Simulation summary

With r²SCAN, we obtain for lutetium tantalate (LuTaO4) (P2/c, monoclinic) (uniaxial strain ∥ [010]: +1.6%) a lowest optical-branch frequency at the BZ center (negative for an imaginary mode) of 77.61 cm⁻¹. With r2SCAN+D4, we obtain for BiSeCl (P3m1) a formation energy from the elements of -0.78 eV atom⁻¹.